[DFT (PBEsol)] Cu₄O₂SeS (P2₁, no. 4), superlattice, 2/2 stacking (remark: doubtful): cell parameter along the b axis = 4.498 angstrom, c-axis length = 8.825 angstrom
[PW91] TaVCo6 (Cmmm), 1 + 1 superlattice: density of states N(E) averaged over approximately EF ± 0.4 eV = 1.160 states/eV per atom, electron spin polarization in an energy window around EF = -26.97 %, maximum site-projected spin moment = 0.973 μB
[MACE-MPA-0 (machine-learned potential)] PdPtNi₂Zn₄ (Pmmm, no. 47), superlattice, 2/2 stacking: formation energy per atom = -0.4 eV atom⁻¹
[PBE+D3(BJ)] ordered Sr₀.₅Ca₀.₅H₂ (P4/nmm, no. 129), superlattice, 2/2 stacking: cell volume per atom = 15 A^3/atom
[PET-OMAD-S (machine-learned potential)] TiNbCN (P3m1, no. 156): formation energy per atom = -1.2 eV atom⁻¹
[DFT (LDA)] GeBiSbTe₄, two-dimensional crystal, 2L, parallel orientation, Te eclipsing Te: computed E_gap = 0.0 eV
[SevenNet-0 (machine-learned potential)] In₂GaAlO₆ (R3, no. 146): Voigt–Reuss–Hill shear modulus = 67.87 GPa, E_VRH = 177.8 GPa, C11 = 296.9 GPa, C12 = 140.1 GPa, C13 = 89.22 GPa, C33 = 211.4 GPa
[PBE+D3(BJ)] GaTe, sheet: EA = 3.8 eV
[HSE06@PBE] PtO2, sheet: computed minimum vertical band gap = 3.703 eV
[DFT (PBEsol)] Ba2TiSnO6 (P4/mmm) (remark: doubtful): average electron effective mass = 0.65 m_e
[hybrid DFT (HSE06)] WMoS₂TeSe (P3m1, no. 156), superlattice, 1/1 stacking: computed E_gap = 0.9 eV
[MACE-MPA-0+D3(BJ) (machine-learned potential)] ordered Hf₀.₅Zr₀.₅Cl₄ (P1̄, no. 2), superlattice, 2/2 stacking: bulk elastic modulus = 14 GPa
[DFT (PBEsol)] Cd₂ZnN₂ (I4/mmm, no. 139): cell volume per atom = 14 A^3/atom
[PET-OMAD-S (machine-learned potential)] Au₃CuSn₂Sb₂ (P2, no. 3), superlattice, 2/2 stacking: Voigt–Reuss–Hill shear modulus = 23.19 GPa, E_VRH = 64.04 GPa, νH = 0.381, longitudinal acoustic velocity (polycrystalline average) = 3.336 km s⁻¹, transverse elastic wave velocity in the polycrystal = 1.464 km s⁻¹, Debye characteristic temperature from elastic data = 176.2 K
[DFT (PBE)] NaBiTeSe (P3m1, no. 156), superlattice, 3/3 stacking: cell volume per atom = 37 A^3/atom
[DFT (PBEsol)] Mn₂CoNiSi₂ (P3̄m1, no. 164), superlattice, 2/2 stacking: crystallographic density Dx = 7.130 g cm⁻³, average nearest-neighbour interatomic distance = 2.332 angstrom, unit cell dimension a = 3.909 angstrom, c-axis length = 9.985 angstrom, average distance from Co to its 11 nearest neighbors = 2.458 angstrom, average distance from Ni to its 11 nearest neighbors = 2.497 angstrom